First-principles data

Task: estimate the r2SCAN with spin–orbit coupling result for RbPbRhCl6 (space group P312).
Answer: energy separation of the spin-split valence bands 53 meV, k-linear spin-splitting coefficient of the valence band 0.24 eV Å, conduction-electron spin splitting 6 meV and coefficient α of the linear-in-k spin splitting in the conduction band 0.07 eV Å

Q: What does r2SCAN with spin–orbit coupling give for C11H10Cl4N2Pd (space group P-1)?
A: The energy separation of the spin-split valence bands is 0.00 meV, the k-linear spin-splitting coefficient of the valence band is 0.00 eV Å, the conduction-electron spin splitting is 0.00 meV and the coefficient α of the linear-in-k spin splitting in the conduction band is 0.00 eV Å.

Q: What does r2SCAN with spin–orbit coupling give for Pb2(HF2)(PF6)F2 (space group P-1)?
A: The energy separation of the spin-split valence bands is 0.00 meV, the k-linear spin-splitting coefficient of the valence band is 0.00 eV Å, the conduction-electron spin splitting is 0.00 meV and the coefficient α of the linear-in-k spin splitting in the conduction band is 0.00 eV Å.

Task: estimate the r2SCAN with spin–orbit coupling result for Ti3Sn5S12 (space group Pm).
Answer: energy separation of the spin-split valence bands 2 meV and conduction-electron spin splitting 0.00 meV